Simulation summary

S diffusion along the symmetrical [1-10] tilt boundary (Σ = 3, (111) boundary plane) in face-centred cubic Rh | RPBE (remark: the same calculation in r2SCAN missed its lab check) | migration barrier of the S_Rh–V_Rh complex in the [1-10] direction 1.07 eV | migration barrier of the S_Rh–V_Rh complex in the [11-2] direction 1.07 eV | Em of the S interstitial/interstitialcy along [1-10] 1.35 eV | Em of the S interstitial/interstitialcy along [11-2] 1.35 eV